Q: What does ensemble Monte Carlo (on r²SCAN's valleys corrected by HSE06) give for K2MgTe2 in No. 72?
A: The fall of the electrons' velocity between the field of its maximum and twice that field is 30 %, the maximum drift velocity of electrons is 0.88 10⁷ cm/s, the field at which electrons reach 90% of their maximum velocity is 66 kV/cm, the electron mobility along the field by Monte Carlo is 120 cm²/(V s), the field at the electrons' peak velocity is 84 kV/cm and the mean energy of electrons at 100 kV/cm is 0.387 eV.

Task: estimate the GGA-PBEsol result for SrBi3O6 in No. 148.
Answer: net magnetic moment 0.00 μB per atom

Q: What does r²SCAN give for TiNb2C2 in No. 15?
A: The formation energy is -0.70 eV per atom.

Task: estimate the r²SCAN result for a (131)-oriented Fe2Pt3Al surface in No. 65.
Answer: surface energy 1.93 J/m²

Q: What does HSE06+D3 give for Cu2BeSiTe4 in No. 121?
A: The net magnetic moment is 0.00 μB per atom.

Task: estimate the r²SCAN result for Sr2SiS4 in No. 4.
Answer: bulk modulus 35 GPa

Task: estimate the derived from displacements and Berry phases for the dielectric response (r²SCAN+U) result for CuNiV4O12 in C2.
Answer: lowest polar vibration 122 cm⁻¹

Q: What does r²SCAN give for K2Zn3S4 in No. 13?
A: The volume is 22.8 Å³ per atom.